Mo5WN3 (P3m1, trigonal) | hybrid DFT (HSE06) | elastic constant C33 622.1 GPa | elastic constant C44 97.93 GPa | Poisson's ratio (Hill average) 0.363 | longitudinal speed of sound in a polycrystal 6.719 km/s | transverse speed of sound in a polycrystal 3.117 km/s | elastic Debye temperature 459.8 K